Computed values

| Compound | Theory | Density ρ [g/cm³] | D(E_F) [per eV per atom] |
|---|---|---|---|
| C15 LaPt₂ | GGA-PBEsol | 15.11 | 0.32 |